At the ωB97M-V//ωB97X-D3(BJ) level, gaseous TiF3(py) (name: trifluoro(pyridine)titanium) (remark: not checked against measurements; a ground state's spin is unsure) shows an adiabatic electron affinity (EA_a) of 1.01 eV.
At the GGA-PBEsol level, CaCu5 (space group P6/mmm, No. 191) (remark: not checked against measurements) shows a total EPC strength λ of 0.200, a transport electron-phonon coupling constant λ_tr along a of 0.183, a λ_tr,c of 0.215 and an ω_log of 15.5 meV.
At the HSE level, silicon substituting for hafnium paired with an interstitial hydrogen atom in baddeleyite-type HfO2 (charge 0, spin 1/2, about C1 symmetry, nucleus: O with 3 Hf at 2.06 to 2.16 Å, 2.85 Å from the atom with the most spin) (remark: this charge is never the stable one) shows a Fermi contact hyperfine coupling a_iso of ¹⁷O of -20.1 MHz, a ¹⁷O anisotropic HFCC A_aniso (A∥ = A_iso + 2A_aniso) of -3.14 MHz, a nuclear quadrupole coupling constant of ¹⁷O of -0.88 MHz, an electric field gradient asymmetry parameter of 0.69, a spin density integrated over the atom's Voronoi cell of 0.025 electrons and a site-projected net spin of s character (PAW sphere) of 0.002 electrons.
At the r²SCAN level, Mo (space group Im-3m, No. 229) ([111] tensile deformation with full transverse and shear relaxation) (remark: past the first instability in r2SCAN) shows a lowest phonon frequency at 22.5% tensile strain (small-supercell wavevectors, translational modes excluded, negative if imaginary) of -0.60 THz.
According to GGA-PBEsol, substitutional Fe on the W site at the 1/2⟨111⟩ edge dislocation in W (space group Im-3m, No. 229) (b = 1/2⟨111⟩, ξ ∥ ⟨112⟩, (110) glide plane, defect repeated periodically every 7.7 Å along the line) (remark: the same calculation in r2SCAN missed its lab check) has a defect–dislocation interaction energy, with attraction counted as positive of 1.42 eV.
At the RPBE//rev-vdW-DF2 level, the elementary step Al(C2H5)I2* + * → AlI2* + C2H5* on Al-terminated Al3Ta(110) shows a forward activation barrier from the adsorbed reactant of 0.75 eV and a transition-state level on the energy profile, with the gas-phase reactant as zero of -0.37 eV.
According to r²SCAN, an interstitial titanium atom in rhombohedral YOF (space group R-3m, No. 166) (remark: the spin is unsure; a lower state may be missing) has a local magnetic moment on the Ti atom in charge state +2, within its PAW sphere of 1.57 μ_B and a local magnetic moment on the Ti atom in charge state +1, within its PAW sphere of 0.81 μ_B.
According to PBEsol ΔSCF on r2SCAN geometries, C on Ge's site next to Sb on Ge's site in diamond-cubic Ge (space group Fd-3m) (at the measured lattice, charge +1, atom: Sb with 1 C at 2.27 Å and 3 Ge at 2.67 Å, part of the defect) (remark: such values missed their lab check, which had only other elements; one k-point can split like atoms by about 0.3 eV; less sure, as charge may have moved towards the hole) has a ΔE_B(Sb 3d) relative to Sb_Ge (q = +1) of 0.25 eV.
At the harmonic transition-state theory on optB88-vdW//rev-vdW-DF2 level, the reaction CH3NH2* → CH3NH* + H* on Si-terminated ZrSi2(021) (axes c < a < b) (remark: the same calculation in rev-vdW-DF2 missed its lab check on barriers) shows a lg(k_fwd/s⁻¹) at 200 °C of 6.1, a lg(k_fwd/s⁻¹) at 300 °C of 7.3, a lg(k_fwd/s⁻¹) at 400 °C of 8.1, a log10 of the reverse rate constant in s⁻¹ at 300 °C, per site at unit coverages of -3.0 and a log10 of the reactive sticking probability at 300 °C of -0.7.
According to RPBE//r2SCAN+rVV10, the reaction O-Ta(NMe2)4* + H → O-Ta(NMe2)3* + HNMe2 (ligand's removal by a hydrogen atom; following O-H* + Ta(NMe2)5 → O-Ta(NMe2)4* + HNMe2; the grafted Ta is bonded to one O of the surface) on silanol-terminated SiO2(101) in the α-cristobalite structure, α_OH = 4.9 OH/nm² (single silanols only) (surface cell area 1.63 nm²) (remark: not checked against measurements) has a saddle-point energy relative to the separated reactants of -0.23 eV.
According to HSE06 on r2SCAN geometries, a Zn atom (bonded to 5 O; 3.22 Å from the defect) at interstitial H (charge -1; as H on metal; nearest metals In at 1.9 Å, In at 1.9 Å, Ga at 2.8 Å, Ga at 2.9 Å and In at 3.2 Å) in amorphous In-Ga-Zn oxide (In:Ga:Zn = 4:2:3) (remark: such values missed their lab check; a learned potential made the glass; usually not the lowest form at this charge) has a C_Q(⁶⁷Zn) of 14.7 MHz.
At the harmonic transition-state theory on r2SCAN+rVV10//rev-vdW-DF2 level, the dissociation of Ta(NH)Br4* into Ta(NH)Br3* and Br* on N-terminated ε-TaN(10-11) (remark: the same calculation in rev-vdW-DF2 missed its lab check on barriers) shows a lg(k_fwd/s⁻¹) at 200 °C of 11.9, a lg(k_fwd/s⁻¹) at 300 °C of 12.0, a lg(k_fwd/s⁻¹) at 400 °C of 12.0 and a log10 of the reverse rate constant in s⁻¹ at 300 °C, per site at unit coverages of 1.9.
According to r²SCAN, an N DB (two Si backbonds) + F near the Si4O5N2/Si(001) interface (d_int = 3.7 Å (in a-Si4O5N2, from interface #2)) (remark: one site in one model; the site was built around H, so may be tight; a lower structure may be missing; not checked against measurements) has a BE relative to gas-phase atomic F (E_F − E_V = 0 in Si, positive = favorable binding) of 2.58 eV, a fluorine binding energy referenced to the free atom for a Fermi level in the middle of the silicon band gap (positive when bound) of 2.21 eV and a BE relative to gas-phase atomic F (E_C − E_F = 0 in Si, positive = favorable binding) of 1.83 eV.
At the r2SCAN+rVV10 level, a C atom (bonded to 3 H and C; one of 2 alike) of intact adsorbed iPrOH on amorphous Al2O3 with 7.2 OH groups/nm² (coverage 0.90 × 10¹⁴ cm⁻²) (remark: one small patch, and a learned potential made the glass; the surface is metastable, as it has a lower form) shows an interatomic distance between bonded C and H atoms of 1.09 Å, a d(C–C) of 1.51 Å and a height above the topmost non-hydrogen atom of the adsorbate-free surface of 0.9 Å.
According to ωB97M-V//ωB97X-D3(BJ), gaseous RhMe(CO) (name: carbonyl(methyl)rhodium) has an E(cation//cation) − E(cation//neutral) of -0.16 eV and a ΔE_relax (anion, neutral geometry → anion geometry) of -1.00 eV.
According to PBEsol on r2SCAN geometries, substitutional lithium on an tantalum site in a-Ta2N (averaged over the different sites) (remark: not checked against measurements; a learned potential made the glass; only 2 sites gave a value; sites were chosen for an easy hop of the host's atom) has an E_m into a neighbouring V_Ta of 0.33 eV and a ΔE_a vs Ta self-diffusion, vacancy hop (barrier difference − binding) of -0.60 eV.
At the HSE06 on r2SCAN geometries level, an O atom (bonded to 1 In, 1 Ga and 1 Zn; 2.46 Å from the defect) at interstitial H (charge -1; as H on metal; nearest metals Ga at 1.5 Å, Zn at 2.3 Å, Ga at 2.5 Å, Ga at 2.9 Å and Zn at 3.0 Å) in non-crystalline InGaZnO4 (remark: such values missed their lab check; a learned potential made the glass; the structure isn't a minimum in HSE06; usually not the lowest form at this charge) shows a ¹⁷O NMR quadrupolar coupling parameter C_Q of 5.41 MHz.
At the HSE level, silver substituting for gallium in GaN (ground-state configuration in each charge state) (remark: a doubtful electronic state; not checked against measurements) shows a defect level E(-1/-2) − E_v, hydrostatic strain with ΔV/V₀ = -1.5% of 1.936 eV, a defect level E(-1/-2) − E_v, hydrostatic strain with ΔV/V₀ = +1.5% of 1.872 eV, a (-1/-2) charge transition level above the VBM at +2% biaxial strain in the (001) plane of 1.856 eV and a defect level E(-1/-2) − E_v in the most stable orientation, uniaxially stressed along [100] to +1% strain of 1.888 eV.
At the RPBE//r2SCAN+rVV10 level, benzaldehyde adsorbed on clean TiN(100) (1.16 nm² surface unit cell) (remark: not checked against measurements) shows a molecular adsorption energy (negative if bound) of -0.11 eV.
At the ωB97M-V//ωB97X-D3(BJ) level, the gas-phase dissociative ionization e⁻ + SiMe3(tBu) → SiMe3⁺ + tBu + 2 e⁻ (remark: not checked against measurements) shows a reaction threshold energy from thermochemistry at 0 K of 9.65 eV.
According to CCSD(T)//ωB97X-D3(BJ), the gas-phase dissociative electron attachment e⁻ + Sc(OMe)2 → Sc(OMe) + OCH3⁻ (remark: not checked against measurements; spin-contaminated) has a reaction threshold energy from thermochemistry at 0 K of 3.09 eV.
At the r²SCAN level, t-ZrO2 (space group P42/nmc) co-doped with 6.25% La and 3.12% Ce on cation sites plus 1.56% compensating V_O per O site (relaxed lattice parameters and positions (zero stress), one Zr29La2CeO63 SQS, no configurational averaging) (remark: not checked against measurements; the tetragonal cell is distorted, and is tetragonal only on average) shows an average high-frequency dielectric constant ε_∞ of 5.08.
At the LDA level, polar orthorhombic (Pca21) HfO2 with Ni on 3.12% of the cation sites and compensating vacancies on 1.56% of the O sites (stress-free, one quasi-random Hf31NiO63 cell) (remark: not checked against measurements) shows an average high-frequency dielectric constant ε_∞ of 5.18.
At the ωB97X-D3(BJ) level, the transition state of the gas-phase protolysis SiCl(CH3)3 + CH3OH → Si(CH3)3(OCH3) + HCl (singlet path) shows a H-Cl distance (forming bond) of 1.98 Å and a MBO(H···Cl) for the bond being formed of 0.17.